Calculated properties

## near-interfacial oxygen vacancy in the Al₂O₃/GaN(0001) system, 4.8 Å deep in a-Al₂O₃ on Ga-face GaN (0001), interface 1, 3 Al neighbours
HISS results
remark: one site in one model; not converged with the cell's size; a lower structure may be missing; the same calculation in HSE06 missed its lab check
effective correlation energy U_eff at charge state +1: -1.10 eV

## interstitial O in amorphous In-Ga-Zn oxide (In:Ga:Zn = 1:4:1), at a site where it rests at charge 0 as a peroxide ion, with O bonded to In at 2.19 Å, In at 2.19 Å, and O bonded to Ga at 1.87 Å, In at 2.27 Å
HISS results
remark: a learned potential made the glass; not checked against measurements, and a related check on crystals missed; a single hole may be bound too weakly; one site in one model; includes a lasting rearrangement of the glass; a lower form of another sort isn't counted
effective correlation energy U: -0.95 eV

## +2 charged peroxide defect (self-trapped holes) in melt-quenched amorphous InGaZnO₄ (3 K/ps), localized within a few Å of an O site at the valence band maximum, originally coordinated by one Zn (1.86 Å) and two In (2.03, 2.10 Å)
r²SCAN results
remark: a learned potential made the glass; not checked against measurements, and a related check on crystals missed; a single hole may be bound too weakly; one site in one model; the holes would rather be in the valence band
effective correlation energy U: -0.54 eV

## O vacancy near the amorphous HfO₂/amorphous InGaZnO₄ interface, site in the amorphous InGaZnO₄ film, 4.0 Å off interface 1, CN = 3 (Ga)
TASK results
remark: one site in one model; includes a wider rearrangement of the stack; not converged with the cell's size; a lower structure may be missing; the same calculation in HSE06 missed its lab check
effective correlation energy U_eff at charge state +1: -1.34 eV